## Cu3Au-type MnPt3 (311) surface, 7.0 Å thick film
hybrid DFT (HSE06) results
remark: doubtful: it includes the strain energy of another functional's geometry
specific surface energy: 2.11 J/m^2

## CdHg3Se2Te2 (11-20) surface (R3m, no. 160), 11.2 Å thick film
DFT (PBEsol) results
specific surface energy: 0.19 J/m^2

## In4P2AsSb (11-20) surface (P3m1, no. 156), 4.3 Å thick film
PET-OMat-S+D3(BJ) (machine-learned potential) results
specific surface energy: 0.53 J/m^2

## CoCu3 (010) surface (C2/m, no. 12), 7.4 Å thick film
HISS results
remark: doubtful: it includes the strain energy of another functional's geometry
specific surface energy: 1.03 J/m^2